First-principles data

[DD-PBE0] KB₂AsO₆ in R3̄, lattice fixed to that of KB₂SbO₆: calculated band gap E_g = 6.45 eV
[LDA] CoPtNi₂Si₄ in I4mm, ordered I4mm structure with 20% unlike-atom pairs: calculated band gap E_g = 0.00 eV
[HSE] Ge₄SF₆ in R3: calculated band gap E_g = 3.95 eV
[SCAN] Cs₂AgRhCl₆ in Fm3̄m, lattice fixed to that of Rb₂AgRhCl₆: calculated band gap E_g = 1.20 eV